DFT results

| compound | space group | system | functional | remark | surface energy referenced to the bulk and molecular H<sub>2</sub> [J m-2] |
|---|---|---|---|---|---|
| SnGe(10-10) slab | P6<sub>3</sub>mc, No. 186 | H-terminated 3.7 Å slab | LDA | doubtful: it includes the strain energy of another functional's geometry | 0.303 |